Simulation summary

Formula; Space group; System; Functional; Remark; Result
MnO; P42/mmc; -; PBEsol; not the ground state; total magnetic moment per atom 1.61 μ_B/atom
Mn3IrAl3Sn; P-6m2, hexagonal; biaxial ε_∥ = -2.4%, (0001) plane; PBE; -; cell volume per atom 13.8 Å^3/atom